Calculated properties

InCuAgIr (Pmmm, no. 47), -2.25% biaxial strain in the (001) plane | vdW-DF-C09 | theoretical electronic band gap 0.00 eV
AlFe2Mo (I4/mmm, no. 139) | MACE-MPA-0 (machine-learned potential) (remark: doubtful) | compression modulus 212 GPa